Simulation summary

Calculations on orthorhombic SrV₁₀O₁₅ (Cmce) with r2SCAN+U yield a calculated density of 5.00 g/cm3 and a decomposition energy (negative if stable) of -17 meV atom⁻¹.
Calculations on hexagonal SrZn₃Al₂ (P6/mmm) with r²SCAN yield a calculated density of 4.93 g/cm3, a decomposition energy (negative if stable) of 105 meV atom⁻¹, a cohesive energy per atom of 2.42 eV atom⁻¹ and a DOS at the Fermi level of 0.27 per eV per atom.
Calculations on triclinic Rb₃ReO₅ (P1̄) with r²SCAN yield a calculated density of 4.51 g/cm3, a decomposition energy (negative if stable) of 35 meV atom⁻¹ and a cohesive energy per atom of 4.60 eV atom⁻¹.
Calculations on Ta3Nb3Sn2 (Pmm2) with r²SCAN yield a calculated density of 11.82 g/cm3, a decomposition energy (negative if stable) of 2 meV atom⁻¹, a cohesive energy per atom of 6.37 eV atom⁻¹ and a DOS at the Fermi level of 1.13 per eV per atom.
Calculations on ScSbS3 (R3m) with r2SCAN+rVV10 yield a calculated density of 3.85 g/cm3, a decomposition energy (negative if stable) of 79 meV atom⁻¹ and a cohesive energy per atom of 4.44 eV atom⁻¹.
Calculations on PoTe (Cmcm) with rev-vdW-DF2 yield a calculated density of 8.08 g/cm3, a decomposition energy (negative if stable) of 14 meV atom⁻¹ and a DOS at the Fermi level of 0.65 per eV per atom.
With r2SCAN+rVV10, we obtain for delafossite CuInO₂ a calculated density of 6.45 g/cm3, a decomposition energy (negative if stable) of 35 meV atom⁻¹ and a cohesive energy per atom of 4.48 eV atom⁻¹.
Calculations on orthorhombic K₃Se₃Cl (Amm2) with r2SCAN+rVV10 yield a calculated density of 2.95 g/cm3 and a cohesive energy per atom of 3.04 eV atom⁻¹.
With r2SCAN+rVV10, we obtain for Li4Ti4Ni5Ge5 (I-4) a calculated density of 6.13 g/cm3 and a cohesive energy per atom of 4.55 eV atom⁻¹.
Calculations on monoclinic Tb₄FeCr₃O₁₂ (P2₁/c) with r2SCAN+rVV10 yield a calculated density of 7.88 g/cm3 and a decomposition energy (negative if stable) of 1 meV atom⁻¹.
With r²SCAN, we obtain for Zr2TiN4 (Fd-3m) a calculated density of 5.32 g/cm3 and a cohesive energy per atom of 6.66 eV atom⁻¹.
With r²SCAN, we obtain for cubic Rb₂Zn₃Sn₂Sb₆ (I4̄3m) a calculated density of 5.62 g/cm3, a decomposition energy (negative if stable) of 22 meV atom⁻¹ and a cohesive energy per atom of 2.38 eV atom⁻¹.